Within DFT-PBEsol, double perovskite NaLa2TaO6 (+2% uniaxial strain along [100]) is found to have an energy relative to the unstrained structure of 2.597 meV/atom and a σ (uniaxial, tension positive) of 3.067 GPa.
Within DFT-PBEsol, Cs2CaCd2Se4 in C2/m (-3% biaxial strain in the (010) plane, other dimensions held) is found to have an energy relative to the unstrained structure of 10.82 meV/atom and an avg. in-plane stress (+ = tension) of -2.011 GPa.